Task: estimate the RPBE result for W diffusion along the Σ9 (221)[1-10] symmetric tilt grain boundary in bcc Mo (remark: the same calculation in r2SCAN missed its lab check).
Answer: diffusion barrier of the W_MoV_Mo pair along [11̄0] 1.55 eV, diffusion barrier of the W_MoV_Mo pair along [114̄] 2.08 eV, diffusion barrier of the W interstitial or interstitialcy along [11̄0] 0.91 eV and diffusion barrier of the W interstitial or interstitialcy along [114̄] 2.39 eV